Calculated properties

Within transition-state theory on r2SCAN+rVV10 (no better than guessing on published processes), the initial uptake of HfCl4 after the inhibitor trimethoxy(propyl)silane (100 Pa; a layer with a one-molecule gap in each cell wherever it stays) on bare Ru(0001) as against amorphous HfO₂ with 6.7 × 10¹⁴ OH/cm² (precursor pressure of 10 Pa) (remark: this method missed its lab check on sticking probabilities; first steps on ideal surfaces, not a film's selectivity; one patch of a glass that a learned potential made; this approach missed its lab check on selectivity; uptake on Ru(0001) may be too high) is found to have a log10 of the ratio of the uptake rate on Ru(0001) to that on HfO₂ at 150 °C of 0.0.